Within DFT (r2SCAN), HfZr3N (Pm-3m) is found to have an electric field gradient V_zz at Hf of 0.00 ×10²¹ V/m², an electric field gradient V_zz at Zr of -13.3 ×10²¹ V/m², an asymmetry parameter of the electric field gradient at Zr of 0.00, a Zr quadrupolar coupling magnitude of 56.8 MHz, a Zr NQR frequency ν_NQR (highest line) of 17.0 MHz and an electric field gradient V_zz at N of 0.00 ×10²¹ V/m². Y3Mg (Immm) was studied in DFT (r2SCAN), where its electric field gradient V_zz at Mg equals 0.13 ×10²¹ V/m², its asymmetry parameter of the electric field gradient at Mg equals 0.75, its Mg quadrupolar coupling magnitude equals 0.646 MHz and its Mg NQR frequency ν_NQR (highest line) equals 0.178 MHz. Within DFT (r2SCAN), Ba2In7Sn (P-4m2) is found to have an electric field gradient V_zz at Ba of 1.93 ×10²¹ V/m², an asymmetry parameter of the electric field gradient at Ba of 0.43, a Ba quadrupolar coupling magnitude of 11.0 MHz, a Ba NQR frequency ν_NQR (highest line) of 5.66 MHz, an electric field gradient V_zz at Sn of -14.0 ×10²¹ V/m² and an asymmetry parameter of the electric field gradient at Sn of 0.00. Within DFT (r2SCAN), RbCr2PaO8 (C2/m) is found to have an electric field gradient V_zz at Rb of -2.49 ×10²¹ V/m², an asymmetry parameter of the electric field gradient at Rb of 0.38, a Rb quadrupolar coupling magnitude of 8.03 MHz, a Rb NQR frequency ν_NQR (highest line) of 4.11 MHz, an electric field gradient V_zz at Cr of -7.23 ×10²¹ V/m² and an asymmetry parameter of the electric field gradient at Cr of 0.15. Within DFT (r2SCAN), K3Nb(O2)4 (I-42m) is found to have an electric field gradient V_zz at Nb of -13.4 ×10²¹ V/m², an asymmetry parameter of the electric field gradient at Nb of 0.00, a Nb quadrupolar coupling magnitude of 104 MHz and a Nb NQR frequency ν_NQR (highest line) of 17.3 MHz. RhIrZn4Ge2 (P-6m2) was studied in DFT (r2SCAN), where its electric field gradient V_zz at Rh equals -3.35 ×10²¹ V/m² and its asymmetry parameter of the electric field gradient at Rh equals 0.00. CaLaPt2In4 (Amm2) was studied in DFT (r2SCAN), where its electric field gradient V_zz at Ca equals 3.21 ×10²¹ V/m², its asymmetry parameter of the electric field gradient at Ca equals 0.89, its Ca quadrupolar coupling magnitude equals 3.17 MHz, its Ca NQR frequency ν_NQR (highest line) equals 0.621 MHz, its electric field gradient V_zz at La equals 12.4 ×10²¹ V/m² and its asymmetry parameter of the electric field gradient at La equals 0.35. Within DFT (r2SCAN), AgZnF3 (R-3c) is found to have an electric field gradient V_zz at Ag of 4.91 ×10²¹ V/m², an asymmetry parameter of the electric field gradient at Ag of 0.00, an electric field gradient V_zz at Zn of 0.69 ×10²¹ V/m², an asymmetry parameter of the electric field gradient at Zn of 0.00, a Zn quadrupolar coupling magnitude of 2.03 MHz and a Zn NQR frequency ν_NQR (highest line) of 0.608 MHz. Ti3Fe4P4 (Immm) was studied in DFT (r2SCAN), where its electric field gradient V_zz at Fe equals -1.30 ×10²¹ V/m² and its asymmetry parameter of the electric field gradient at Fe equals 0.93. ordered La2Br2.5Cl0.5 (C2/m) was studied in r2SCAN+rVV10, where its electric field gradient V_zz at Cl equals -0.95 ×10²¹ V/m², its asymmetry parameter of the electric field gradient at Cl equals 0.87, its Cl quadrupolar coupling magnitude equals 1.88 MHz and its Cl NQR frequency ν_NQR (highest line) equals 1.05 MHz. LaBiZnFeO6 (Pc) was studied in r2SCAN+U, where its electric field gradient V_zz at La equals -11.2 ×10²¹ V/m², its asymmetry parameter of the electric field gradient at La equals 0.69, its La quadrupolar coupling magnitude equals 55.7 MHz, its La NQR frequency ν_NQR (highest line) equals 11.3 MHz, its electric field gradient V_zz at Bi equals 13.3 ×10²¹ V/m² and its asymmetry parameter of the electric field gradient at Bi equals 0.99. Within DFT (r2SCAN), Cs2RbCo(CN)6 (P2_1/c) is found to have an electric field gradient V_zz at Cs of -3.63 ×10²¹ V/m², an asymmetry parameter of the electric field gradient at Cs of 0.86, a Cs quadrupolar coupling magnitude of 0.301 MHz, a Cs NQR frequency ν_NQR (highest line) of 0.059 MHz, an electric field gradient V_zz at Rb of -1.46 ×10²¹ V/m² and an asymmetry parameter of the electric field gradient at Rb of 0.81. perovskite CaNiH3 was studied in DFT (r2SCAN), where its electric field gradient V_zz at Ca equals 0.00 ×10²¹ V/m², its electric field gradient V_zz at Ni equals 0.00 ×10²¹ V/m², its electric field gradient V_zz at H equals 0.40 ×10²¹ V/m², its asymmetry parameter of the electric field gradient at H equals 0.00, its H quadrupolar coupling magnitude equals 0.028 MHz and its H NQR frequency ν_NQR (highest line) equals 0.021 MHz. Within DFT (r2SCAN), ThRhSn (P-62m) is found to have an electric field gradient V_zz at Th of -12.7 ×10²¹ V/m², an asymmetry parameter of the electric field gradient at Th of 0.22, a Th quadrupolar coupling magnitude of 952 MHz, a Th NQR frequency ν_NQR (highest line) of 283 MHz, an electric field gradient V_zz at Sn of 8.24 ×10²¹ V/m² and an asymmetry parameter of the electric field gradient at Sn of 0.28. Au13Al2 (P-1) was studied in DFT (r2SCAN), where its electric field gradient V_zz at Al equals 0.70 ×10²¹ V/m², its asymmetry parameter of the electric field gradient at Al equals 0.14, its Al quadrupolar coupling magnitude equals 2.48 MHz and its Al NQR frequency ν_NQR (highest line) equals 0.741 MHz. Ag2Zn3Al2 (C2/m) was studied in DFT (r2SCAN), where its electric field gradient V_zz at Ag equals -0.43 ×10²¹ V/m², its asymmetry parameter of the electric field gradient at Ag equals 0.63, its electric field gradient V_zz at Al equals 1.21 ×10²¹ V/m², its asymmetry parameter of the electric field gradient at Al equals 0.38, its Al quadrupolar coupling magnitude equals 4.28 MHz and its Al NQR frequency ν_NQR (highest line) equals 1.25 MHz.